Simulation summary

a-HfO2 surface prepared with 6.7 OH per nm² and then dosed to an uptake of 3.3 HF per nm², surface unit cell of 1.20 nm² by r²SCAN+rVV10 (remark: a rebuilt layer, which a real surface needn't reach; from a provisional projection; one patch of a glass that a learned potential made) -> mean ICOHP in the starting surface of the oxygen–hafnium back bonds that remain intact, surface O subsequently bonded to 1 added H -4.98 eV, avg. ICOHP (O–Hf back bonds, intact), after modification, surface O bound to 1 added H -3.90 eV